Calculated properties

| Compound | Symmetry | Case | Theory | Remark | E_form [eV] |
|---|---|---|---|---|---|
| NiAl3 | Cmmm | neutral Al vacancy (next to 10 Al and 2 Ni), 32-atom cell, Ni-rich | DFT-r2SCAN | doubtful | 0.29 |
| ordered Al₀.₂₅Ga₀.₇₅Sb | #215 | neutral interstitial copper atom, 32-atom host supercell, chemical potentials taken from the elemental phases | optB88-vdW | doubtful: it includes the strain energy of another functional's geometry | 1.91 |
| TiNbCN | #160 | neutral native carbon interstitial, 28-atom host supercell, chemical potentials taken from the elemental phases | MACE-MPA-0 (machine-learned potential) | - | 4.52 |
| Ni₂CuZn | #225 | neutral nickel-site vacancy, 32-atom host supercell, chemical potentials taken from the elemental phases | BLYP | doubtful: it includes the strain energy of another functional's geometry | 0.33 |
| YNbO4 | P21 | neutral Nb vacancy, 24-atom cell, from the pure elements | DFT-PBE | doubtful: it includes the strain energy of another functional's geometry | 13.43 |
| MgZn₂O₃ | #25 | neutral oxygen-site vacancy (site 4 of 4), 24-atom host supercell, chemical potentials taken from the elemental phases | MACE-MPA-0 (machine-learned potential) | - | 5.31 |
| Al2NP | P3m1 | neutral N vacancy, 36-atom cell, from the pure elements | DFT-PBE | - | 3.38 |
| kagome iron germanide | - | neutral germanium-site vacancy (site 2 of 2), supercell of 36 atoms, under germanium-rich conditions | SCAN | doubtful: it includes the strain energy of another functional's geometry | 1.87 |
| RuPtO₄ | #65 | neutral platinum-site vacancy, 24-atom host supercell, chemical potentials taken from the elemental phases | DFT-PBEsol | - | 2.24 |
| BaHfAl₄ | #160 | neutral antisite aluminum on the hafnium sublattice, +1% biaxial (111) strain, 24-atom supercell, elemental reference states | DFT-PBEsol | doubtful: it includes the strain energy of another functional's geometry | 0.24 |
| ordered Zn₀.₅Hg₀.₅S₀.₇₅Se₀.₂₅ | #25 | neutral sulfur-site vacancy (site 2 of 2), 32-atom host supercell, chemical potentials taken from the elemental phases | DFT-r2SCAN | doubtful: it includes the strain energy of another functional's geometry | 1.68 |
| ordered ZnS₀.₅Se₀.₅ | #115 | neutral zinc-site vacancy, +3% biaxial (001) strain, 32-atom supercell, elemental reference states | DFT-PBE | - | 3.59 |